Calculated properties

DFT-r2SCAN predicts that GaTa₃Si in Pmc2₁ has an enthalpy of formation of -0.5 eV atom⁻¹. r²SCAN+rVV10 gives (NH4)2(H3PO4)(SO4) in Pc an enthalpy of formation of -1.2 eV atom⁻¹. DFT-r2SCAN predicts that PtNiMn₂Sb₂ in R3m has an enthalpy of formation of -0.5 eV atom⁻¹. r²SCAN+rVV10 gives Sr₂OTe in P4/nmm an enthalpy of formation of -2.5 eV atom⁻¹. r²SCAN+U predicts that Na3Ni2SbO6 in C2/m has an enthalpy of formation of -1.7 eV atom⁻¹. DFT-r2SCAN gives SnCrCuSe₄ in Imma an enthalpy of formation of -0.6 eV atom⁻¹. r²SCAN+D4 predicts that C₃H₈S₂ in P2₁/c has an enthalpy of formation of -0.1 eV atom⁻¹. DFT-r2SCAN gives AlY₃N in Pm3̄m an enthalpy of formation of -1.1 eV atom⁻¹.